N on O's site with added H near the interface of amorphous Al2O3 on amorphous InGa3Zn2O8, 6.3 Å into the amorphous InGa3Zn2O8 from interface 1 by TASK (remark: one site in one model; a metastable level in HSE06; the glass itself may hold the carrier; includes a wider rearrangement of the stack; an unsure charge correction; the same calculation in HSE06 missed its lab check) => thermodynamic transition level ε(+3/+2) relative to the valence band maximum of amorphous InGa3Zn2O8 1.96 eV
N replacing O near the interface of an amorphous HfO2 layer on amorphous InGa3Zn2O8, at a depth of 2.3 Å in amorphous InGa3Zn2O8 from interface 1 by DFT-HSE06 (remark: one site in one model; the glass itself may hold the carrier; includes a wider rearrangement of the stack; this method missed its lab check) => thermodynamic transition level ε(+1/0) relative to the valence band maximum of amorphous InGa3Zn2O8 2.31 eV, thermodynamic transition level ε(0/-1) relative to the valence band maximum of amorphous InGa3Zn2O8 2.53 eV